[DFT (LDA)] Au2Bi3 (P63/mmc), (0001) surface, 13.3 Å film (remark: doubtful: it includes the strain energy of another functional's geometry): surface energy σ = 0.79 J/m²
[rSCAN] (11-20) RhNaS2 surface (P-3m1, No. 164), d_slab = 7.2 Å (remark: doubtful: it includes the strain energy of another functional's geometry): surface energy σ = 1.08 J/m²
[PET-MAD-S 1.6 (machine-learned potential)] Fr2RbSb (P63/mmc), (0001) surface, 12.0 Å film: surface energy σ = 0.13 J/m²
[vdW-DF2] (010) HgAg2GeSeTe3 surface (Cm, No. 8), d_slab = 4.4 Å (remark: doubtful: it includes the strain energy of another functional's geometry): surface energy σ = 0.30 J/m²
[DFT-PBEsol] Ag2Cu5 (R-3m), (11-20) surface, 4.0 Å film: surface energy σ = 1.51 J/m²
[DFT (r2SCAN)] (100) BiNiTe surface (Pmn2_1, No. 31), d_slab = 11.9 Å: surface energy σ = 0.63 J/m²
[hybrid DFT (HSE06)] (100) Al2Mn3B2 surface (Cmmm, No. 65), d_slab = 5.7 Å (remark: doubtful: it includes the strain energy of another functional's geometry): surface energy σ = 1.76 J/m²
[DFT-PBEsol] BiF3 (bismuth(III) fluoride) (Cmcm, No. 63), (001) surface plane, d_slab = 10.9 Å: surface energy σ = 0.34 J/m²
[DFT (r2SCAN)] (100) Al4GaN5 surface (I-4, No. 82), d_slab = 10.4 Å: surface energy σ = 4.35 J/m²
[hybrid DFT (HSE06)] (001) TiGe surface (Cmcm, No. 63), d_slab = 12.8 Å (remark: doubtful: it includes the strain energy of another functional's geometry): surface energy σ = 1.52 J/m²
[DFT-PBEsol] Zr8Sn (I4/mmm), (110) surface, 20.4 Å film: surface energy σ = 1.83 J/m²
[hybrid DFT (HSE06)] (100) NiCo2Ta surface (I-4m2, No. 119), d_slab = 3.6 Å (remark: doubtful: it includes the strain energy of another functional's geometry): surface energy σ = 2.69 J/m²